Crystal	System	Functional	Remark	Result
inward sulfur diffusion at RuAl(100) (Al-terminated)	1.4 S/nm², most stable surface site → most stable subsurface site within the top 2.15 Å	BEEF-vdW on rescaled rev-vdW-DF2 geometries	not checked against measurements; the saddle leads to a state with a displaced host atom	overall barrier (without zero-point energy) 4.91 eV
reduced-density amorphous InGaZnO₄ (ρ = 5.53 g cm⁻³)	O atom (bonded to 1 In, 1 Ga and 2 Zn at 1.90 to 2.24 Å), defect-free, melt-quenched sample 6	r2SCAN with semicore states	such values missed their lab check; a learned potential made the glass	quadrupole coupling C_Q of ¹⁷O 2.69 MHz